DFT results

| compound | case | method | remark | out-of-plane electric field in the film (negative when opposite to the polarization) [MV/cm] |
|---|---|---|---|---|
| wurtzite Al0.67Sc0.33N(0001) sandwiched between short-circuited Zr-terminated ZrB2(0001) electrodes | single-domain ordered alloy film of 8 cation planes, less abundant cation in zigzag chains, atomically sharp contacts to AlB2-type ZrB2 strained to the film | LDA on r²SCAN+rVV10 geometries | not checked against measurements; carriers spilled into the film in r2SCAN+rVV10, so barriers and fields reflect a pinned band edge, not the interface | 7.3 |
| a shorted capacitor of tetragonal (P4mm) BaTiO3 (001) between Co-ended CoAl(001) electrodes | 17 cation planes thick, ending in TiO2, CsCl-type CoAl strained to fit the film, abrupt single-domain model | r²SCAN+rVV10 | not checked against measurements; carriers spilled into the film in r2SCAN+rVV10, so barriers and fields reflect a pinned band edge, not the interface | -1.8 |